Computed values

bare (111) face of platinum, reaction MoCl5 → MoCl4* + Cl* at a full inhibitor layer of acetic acid (bound by AcOH → C2H3O2* + ½ H2; 7.2 per nm²), less one molecule per cell,, in-plane cell area 1.67 nm²
functional: r2SCAN+rVV10
remark: the inhibitors move aside, over an unknown barrier
Bader charge of the reacting Pt atom at the transition state: 0.17 e
Bader charge of the reacting Mo atom at the transition state: 2.06 e
Bader charge of the reacting Cl atom at the transition state: -0.37 e